YCrPoO₆ [#163] by hybrid DFT (HSE06) → calculated smallest direct band-gap energy Eg,dir 2.04 eV, calculated fundamental gap including spin–orbit effects 1.97 eV
NaC₃O₃N₃H₃Cl [#194] by DFT (r2SCAN) → calculated smallest direct band-gap energy Eg,dir 4.79 eV
Ra₂CeUO₆ [#225] by hybrid DFT (HSE06) → calculated smallest direct band-gap energy Eg,dir 2.72 eV
Cs₂NiH₄F₁₀ [#14] by r2SCAN+U → calculated smallest direct band-gap energy Eg,dir 2.66 eV
C₈H₂₀N₆O₄S₂ [#2] by hybrid DFT (HSE06) → calculated smallest direct band-gap energy Eg,dir 4.31 eV, calculated fundamental gap including spin–orbit effects 4.24 eV
C₆H₈AgIN₂ [#2] by hybrid DFT (HSE06) → calculated smallest direct band-gap energy Eg,dir 3.43 eV, calculated fundamental gap including spin–orbit effects 3.30 eV, calculated minimum direct band gap with spin-orbit coupling 3.31 eV
Rb4Th2(P2Se6)3 [P-1] by hybrid DFT (HSE06) → calculated smallest direct band-gap energy Eg,dir 2.39 eV, calculated fundamental gap including spin–orbit effects 2.32 eV, calculated minimum direct band gap with spin-orbit coupling 2.38 eV
C₅H₅Cl₂N₃ [#45] by hybrid DFT (HSE06) → calculated smallest direct band-gap energy Eg,dir 3.82 eV, calculated fundamental gap including spin–orbit effects 3.66 eV